DFT results

Q: What does SevenNet-0 (machine-learned potential) give for Hf2TiRu3Fe3Si3 (space group #44)?
A: The modulus of rigidity (Hill average) is 43.46 GPa, the Young's modulus (Voigt–Reuss–Hill average) is 121.7 GPa, the ν_H is 0.400, the polycrystalline longitudinal elastic wave velocity v_l is 5.143 km/s, the transverse acoustic velocity v_T in polycrystalline form is 2.101 km/s and the Debye characteristic temperature from elastic data is 297.5 K.